DFT results

compound & space group & case & theory & result \\
\hline
In4GaAs5 & I-4m2 & (100) surface, 6.4 Å film & DFT-PBEsol & CBM depth below vacuum 4.64 eV \\
TiRh$_6$Al$_5$ & Cmmm, No. 65 & neutral Rh vacancy (V$_\text{Rh}$) (next to 7 Al and 1 Ti), 36 atoms/cell & DFT-r2SCAN & average outward displacement of the defect's nearest neighbors -0.098 angstrom; displacement d$_{max}$ of the most displaced host atom 0.128 angstrom \\
TiIrO4 & I41md & (110) surface, 6.9 Å film & DFT-r2SCAN & surface energy per unit area 1.66 J/m^2 \\
HfTeH$_2$ & R3m, No. 160 & - & DFT-r2SCAN & cell length a 3.582 angstrom; lattice parameter c 14.93 angstrom \\
FeTi$_2$Si$_2$ (100) & P4/mbm, No. 127 & slab thickness = 6.0 Å & BEEF-vdW & WF 4.26 eV \\
MgPt$_7$Ge$_2$Bi$_2$ & Fmmm, No. 69 & substitutional Ga impurity at the Ge site (Ga$_\text{Ge}$), 1/4 substitution & DFT-HSE06 & electronic density of states near the Fermi level (within about 0.4 eV) 0.417 states/eV per atom \\
Ag$_3$CuAl$_3$ (110) & I4mm, No. 107 & slab thickness = 6.3 Å & DFT-PBEsol & surface energy per unit area 1.07 J/m^2 \\
PdAl$_5$ & I4/mcm, No. 140 & substitutional In impurity at the Pd site (In$_\text{Pd}$), 1/8 substitution & mBEEF & electronic density of states near the Fermi level (within about 0.4 eV) 0.252 states/eV per atom \\